Computed values

formula	system	theory	remark	O K-edge absorption onset shift relative to the same atom without the defect [eV]	O K-edge XAS centroid shift vs. the same atom in the defect-free structure [eV]
amorphous InGaZnO4 (cooled at 3 K/ps)	O atom (neighbours Ga at 1.82 Å (which has 4 O), Ga at 1.89 Å (4 O), In at 2.24 Å (6 O); 1.53 Å from the defect) at an O vacancy (charge +2; the missing O was bonded to 2 Ga and 1 Zn; nearest metals Ga at 1.9 Å, Ga at 2.0 Å, Zn at 2.7 Å, Zn at 2.8 Å and Zn at 3.2 Å)	LAK with a full core hole on r2SCAN geometries	such values missed their lab check; a learned potential made the glass	1.13	0.20